Formula & Case & Theory & Remark & E_TS − E_IS, with the adsorbed reactant as initial state [eV] & E_a,rev (from separately adsorbed products) [eV] \\
\hline
decomposition of surface-bound HCOOH to surface-bound COOH and H on Ru(10-15) with 8.9 coadsorbed CO per nm² & lateral cell area: 1.35 nm² & rev-vdW-DF2 & this method missed its lab check on clean surfaces' barriers; the layer rearranges into a higher form than its reference, and a lower one may exist; the barrier may be too high, as the path starts above the reactants' lowest state; the search may have missed a lower arrangement of the layer & 0.57 & 0.64 \\